Computed values

Ag2BaGeS4 [I222, No. 23], (001)-oriented surface, 11.9 Å thick
functional: mTASK
VBM depth below vacuum: 5.02 eV

BaCsH6Ir [F-43m, No. 216], (110)-oriented surface, 11.7 Å thick
functional: vdW-DF
VBM depth below vacuum: 3.75 eV

Cs2RbScF6, (110) film, about 13 Å thick (on the ordered crystal's own axes), with Cl for the outermost F
functional: HISS+SOC
VBM depth below vacuum: 7.25 eV

BrCl2Cs3 [P-3m1, No. 164], (11-20)-oriented surface, 9.9 Å thick
functional: r²SCAN
VBM depth below vacuum: 5.49 eV

AgAuCl4 [C2/c, No. 15], free-standing 2D crystal, 1-layer slab
functional: r²SCAN
VBM depth below vacuum: 7.06 eV

CdF6Hf, thin (001)-oriented layer, roughly 8 Å in thickness, outermost F sites occupied by H
functional: r²SCAN
VBM depth below vacuum: 7.35 eV

Na3Ba3AsSb2 [P-62m], (10-10) surface, 21.6 Å film
functional: r²SCAN
VBM depth below vacuum: 2.86 eV

FeRhS4 [P21/c], (010) surface, 11.0 Å film
functional: HSE
remark: doubtful
VBM depth below vacuum: 5.34 eV

ordered Mg0.4Cd0.6S0.6Te0.4 [R3m, No. 160], (11-20)-oriented surface, 6.4 Å thick
functional: SCAN+rVV10
VBM depth below vacuum: 5.76 eV

AgMgP [F-43m, No. 216], (110)-oriented surface, 4.3 Å thick
functional: r²SCAN
VBM depth below vacuum: 4.16 eV

P2S3 [Pmn21, No. 31], free-standing 2D crystal, thickness of 3 layers
functional: rVV10
VBM depth below vacuum: 6.13 eV

InAl2As3 [Pmn21], (100) surface, 4.1 Å film
functional: MS0
VBM depth below vacuum: 5.70 eV

Hg2STe2Zn [I-4m2, No. 119], (100)-oriented surface, 8.7 Å thick
functional: r²SCAN
VBM depth below vacuum: 5.25 eV

Cl4Cs2I2Te [I4/mmm, No. 139], (101)-oriented surface, 18.8 Å thick
functional: LDA
VBM depth below vacuum: 6.05 eV

Mo2Se6W, neutral Mo-on-Se antisite defect (next to 2 Mo and 1 W) in a sheet, 27-atom simulation cell
functional: HSE
remark: doubtful
VBM depth below vacuum: 4.85 eV

Cl2O2W [Cc, No. 9], free-standing 2D crystal, thickness of 2 layers
functional: r²SCAN
VBM depth below vacuum: 8.37 eV

Mg2HgZnS4 [P3m1], (11-20) surface, 9.9 Å film
functional: PBEsol+D3(BJ)
VBM depth below vacuum: 5.83 eV

At4Ba4Pb, thin (001)-oriented layer, roughly 11 angstroms thick, using the ordered phase's crystallographic axes, outermost astatine atoms replaced by iodine
functional: HSE12
VBM depth below vacuum: 3.30 eV

As2B4PSb [Cm, No. 8], (010)-oriented surface, 8.5 Å thick
functional: GGA-PBEsol
VBM depth below vacuum: 5.22 eV

F6RhZn [R-3, No. 148], (10-10)-oriented surface, 7.2 Å thick
functional: r²SCAN
VBM depth below vacuum: 8.12 eV

Ga6SeTe5 [Cm, No. 8], free-standing 2D crystal, thickness of 2 layers
functional: rVV10
remark: doubtful
VBM depth below vacuum: 5.03 eV

AgCdInS3 [Cm, No. 8], (010)-oriented surface, 8.1 Å thick
functional: HSE
VBM depth below vacuum: 6.43 eV

O2Ta [P21/c, No. 14], (001)-oriented surface, 10.1 Å thick
functional: GGA-PBEsol
VBM depth below vacuum: 4.36 eV

BaCs2S4Sn2 [C2/m, No. 12], (010)-oriented surface, 4.1 Å thick
functional: r²SCAN
VBM depth below vacuum: 4.05 eV

LaY2ScO6 [Cm], (010) surface, 5.6 Å film
functional: r²SCAN
VBM depth below vacuum: 4.25 eV

Cl2FRb [Cm, No. 8], (010)-oriented surface, 6.9 Å thick
functional: HSE
VBM depth below vacuum: 7.13 eV

Bi2S2Se [Immm], (010) surface, 11.1 Å film
functional: LAK
VBM depth below vacuum: 5.35 eV

Al2CaTe4 [I422, No. 97], (100)-oriented surface, 8.0 Å thick
functional: r²SCAN
VBM depth below vacuum: 5.96 eV

Al2BGaN4 [I-4, No. 82], (100)-oriented surface, 4.2 Å thick
functional: GGA-PBEsol
VBM depth below vacuum: 5.35 eV

CsI5Tl4 [Immm, No. 71], (010)-oriented surface, 10.6 Å thick
functional: LDA
VBM depth below vacuum: 5.39 eV

HNbS2 [R3m, No. 160], free-standing 2D crystal, thickness of 3 layers
functional: r2SCAN+D3(BJ)
remark: doubtful
VBM depth below vacuum: 6.38 eV

Sr2RuCuO6 [I4/m], (100) surface, 7.9 Å film
functional: HSE
VBM depth below vacuum: 5.42 eV